First-principles data

GeO8SiSn2 in P2/m / GGA-PBEsol (remark: doubtful: the cell and its end members may not have kept one structure) / enthalpy of mixing ΔH_mix from the P2/m end members Ge3SiO8 and Sn3SiO8 24.05 meV/atom